According to DFT (PBE), the (010) surface of Al2In3P4Sb (Cm, no. 8) (4.1 Å thick) (remark: doubtful: it includes the strain energy of another functional's geometry) has a surface energy of 0.47 J m-2. According to r2SCAN meta-GGA, the (010) surface of ThTi2O6 (C2/m) (7.6 Å film) has a surface energy of 0.98 J m-2. According to optB88-vdW, the (11-20) surface of CuPt-ordered Ga2AsSb (R3m, no. 160) (8.5 Å thick) (remark: doubtful: it includes the strain energy of another functional's geometry) has a surface energy of 0.58 J m-2. According to DFT (PBE), the (010) surface of Mg2ZnSi3N6 (Cm) (4.6 Å film) has a surface energy of 1.30 J m-2. According to DFT (PBE), the (100) surface of Ga5PAs2Sb2 (Imm2, no. 44) (4.2 Å thick) has a surface energy of 0.40 J m-2. According to DFT (PBEsol), the (001) surface of rock-salt ScBi (Fm-3m) (9.0 Å film) has a surface energy of 0.59 J m-2. At the SevenNet-l3i5 (machine-learned potential) level, the (100) surface of C38-type AlMnGe (5.8 Å thick) shows a surface energy of 1.27 J m-2. At the DFT (PBEsol) level, the (11-20) surface of AlNbN2 (R-3m) (7.2 Å film) shows a surface energy of 3.04 J m-2. According to DFT (PBEsol), the (11-20) surface of Cd2AsCl (P3m1, no. 156) (8.9 Å thick) has a surface energy of 0.15 J m-2. At the PET-OMat-S (machine-learned potential) level, the (001) surface of Nb-W compound Nb2W5 (C2/m, no. 12) (5.2 Å thick) shows a surface energy of 3.21 J m-2. According to PET-OMAD-S (machine-learned potential), the (11-20) surface of barium magnesium phosphide BaMg2P2 (P-3m1, no. 164) (8.8 Å thick) has a surface energy of 0.78 J m-2. According to DFT (PBE), the (001) surface of palladium selenide PdSe2 (Pa-3, no. 205) (12.5 Å thick) has a surface energy of 0.21 J m-2.